DFT results

atomic N adsorbed on Si(100)-(2×1), with one F on each dimer atom, coverage 0.85 per nm²
functional: rev-vdW-DF2//r²SCAN+rVV10
remark: not checked against measurements; the gap nearly closes, so it's sensitive to the cell and method; a bond of the surface opens
adsorption energy, negative when adsorption is favourable: -5.57 eV
ΔE_ads relative to ½ N2(g): -0.41 eV

O3 adsorbed on the Rh(211) surface
functional: r²SCAN+rVV10//rev-vdW-DF2
remark: the same calculation in rev-vdW-DF2 missed its lab check; some starts fell apart, so it may be short-lived; the slab's lower magnetic state isn't used
surface binding energy of the adsorbate, Eb (negative if bound): -3.37 eV
formation energy w.r.t. H2O(g) + H2(g): 5.89 eV

H2O on Ru(0001) with 11.8 preadsorbed O atoms per nm², 1.02 nm² cell
functional: r²SCAN+rVV10//rev-vdW-DF2
remark: the same calculation in rev-vdW-DF2 missed its lab check on clean surfaces; the layer rearranges into a higher form than its reference, and a lower one may exist
surface binding energy of the adsorbate, Eb (negative if bound): -0.91 eV
E_ads − E_ads(clean surface), positive if weaker: -0.16 eV

RuCp2 adsorbed on bare β-Si3N4(0001), coverage 0.67 per nm², intact
functional: ωB97M-V//r²SCAN+rVV10
remark: not checked against measurements; partly dissociated, with a bond stretched by over 18%; the surface is metastable, as it has a lower form
adsorption energy, negative when adsorption is favourable: -2.46 eV

HCOOH/r-TiO2(110) (clean), coverage 0.87 per nm², intact
functional: rev-vdW-DF2//r²SCAN+rVV10
remark: depends on the slab's thickness; at best metastable, as a reacted form is lower in r2SCAN+rVV10
adsorption energy, negative when adsorption is favourable: -1.26 eV

HfCl4 adsorbate on a fluorinated α-Al2O3(0001) slab, 15.3 bridging F atoms/nm², coverage 0.73 per nm², intact
functional: RPBE-D3//r²SCAN+rVV10
remark: not checked against measurements
adsorption energy, negative when adsorption is favourable: -0.39 eV

ReF6 adsorbed on the α-cristobalite SiO2 (101) surface (4.9 single silanols nm⁻²), coverage 0.61 per nm², intact
functional: r²SCAN+rVV10
remark: this method missed its lab check
adsorption energy, negative when adsorption is favourable: -0.40 eV

EtSH adsorbed on TiN(111), with a full layer of O in the places of the next N, and H on one O in three, coverage 1.08 per nm², intact
functional: vdW-DF2
remark: not checked against measurements; an idealized termination
adsorption energy, negative when adsorption is favourable: -0.59 eV

AlCl3 adsorbed on fluorinated monoclinic HfO2(001), with 7.6 bridging F per nm², coverage 0.95 per nm², intact
functional: HSE06-D3//r²SCAN+rVV10
remark: not checked against measurements; one of several forms of this termination; counts from the monomer, though the vapour can be largely dimers; the surface is metastable, as it has a lower form
adsorption energy, negative when adsorption is favourable: -2.52 eV

GeH4/NiSi(010), clean surface, Pnma setting (b shortest), coverage 0.89 per nm², intact
functional: RPBE
remark: not checked against measurements; partly dissociated, with a bond stretched by over 18%; the thin slab distorts; the surface is metastable, as it has a lower form; at best metastable, as a reacted form is lower in r2SCAN+rVV10
adsorption energy, negative when adsorption is favourable: -0.11 eV

tris(N,N'-diisopropylformamidinato)indium adsorbed on bare Cu(111), coverage 0.67 per nm², intact
functional: rev-vdW-DF2
remark: the same calculation in r2SCAN+rVV10 missed its lab check
adsorption energy, negative when adsorption is favourable: -1.17 eV

SiCl4 on the bare (001) surface of TiSi2 in the C54 structure, coverage 0.64 per nm², intact
functional: optB88-vdW
remark: not checked against measurements; the thin slab distorts; the surface is metastable, as it has a lower form; at best metastable, as a reacted form is lower in r2SCAN+rVV10
adsorption energy, negative when adsorption is favourable: -0.80 eV